Computed values

At the HSE06@PBE level, GaAlAsSb (R3m) (-1% biaxial strain in the (10-10) plane) shows a calculated VBM–CBM gap of 1.02 eV.
According to HSE06, LaC3O6H3 (R3m, no. 160) has a calculated VBM–CBM gap of 5.96 eV.
According to PBE, ScZnAlO4 (R3m) (+2% biaxial strain in the (0001) plane, other dimensions held) has a calculated VBM–CBM gap of 3.02 eV.
According to PBE, LiInTe2 (P3m1) (+1.5% biaxial strain in the (0001) plane) has a calculated VBM–CBM gap of 0.00 eV. Experimentally, unstrained LiInTe2 (chalcopyrite, I-42d) has a band gap of 1.46 eV.
At the PBEsol level, sobolevskite (PdBi) (on the lattice of PdTe) shows a calculated VBM–CBM gap of 0.00 eV. As measured, unstrained PdBi (orthorhombic, Cmc21) has a band gap of 0 eV (a metal, no gap).
According to HSE06@PBE, CdMg2ZnO4 (Pm) (+3.38% shear strain between [010] and [001]) has a calculated VBM–CBM gap of 2.96 eV.
At the LAK level, Mg3Si2GeSb6 (P31m) shows a calculated VBM–CBM gap of 0.00 eV.
At the HSE06 level, bismuth iron aluminum oxide (BiFe2AlO6) (R3, no. 146) (-4.5% biaxial strain in the (0001) plane) shows a calculated VBM–CBM gap of 2.36 eV.
At the GFN1-xTB (tight binding) level, NbSi4C5 (I-4m2, no. 119) shows a calculated VBM–CBM gap of 0.00 eV.
At the HSE06@PBE level, Zr3Ge3N8 (R3) shows a calculated VBM–CBM gap of 2.25 eV.
At the PBEsol level, Ti8CN3 (C222, no. 21) (at 4 GPa) shows a calculated VBM–CBM gap of 0.00 eV.
At the PBEsol level, ordered W0.5Mo0.5 (Ama2, no. 40) (+3.6% biaxial strain in the (010) plane, other dimensions held) shows a calculated VBM–CBM gap of 0.00 eV.
At the PBE+D3(BJ) level, titanium tin selenide (TiSn3Se8) (C2/m, no. 12) shows a calculated VBM–CBM gap of 0.00 eV.
According to PBE, yttrium molybdenum oxide (Y6MoO12) (R-3, no. 148) has a calculated VBM–CBM gap of 2.34 eV.
According to rev-vdW-DF2, AlB5As6 (Pm, no. 6) (+3% biaxial strain in the (100) plane) has a calculated VBM–CBM gap of 0.60 eV.
According to LAK, niobium tin telluride (NbSnTe4) (P3m1, no. 156) has a calculated VBM–CBM gap of 0.00 eV.